DFT results

Within r2SCAN+SOC, SrVGe3 (P63/mmc) is found to have a magnetocrystalline anisotropy energy per unit volume of 0.026 MJ/m³ and an E_MCA of 0.016 meV per magnetic atom.

Within r2SCAN+SOC, Y2MnIr3 (P63/mmc) is found to have a magnetocrystalline anisotropy energy per unit volume of 0.65 MJ/m³ and an E_MCA of 0.44 meV per magnetic atom.

Mn(BH4)2 (I41/acd) was studied in r2SCAN+SOC, where its magnetocrystalline anisotropy energy per unit volume equals -0.012 MJ/m³ and its E_MCA equals -0.0066 meV per magnetic atom.

Within r2SCAN+SOC, K3MnH5 (I4/mcm) is found to have a magnetocrystalline anisotropy energy per unit volume of -0.0033 MJ/m³ and an E_MCA of -0.0033 meV per magnetic atom.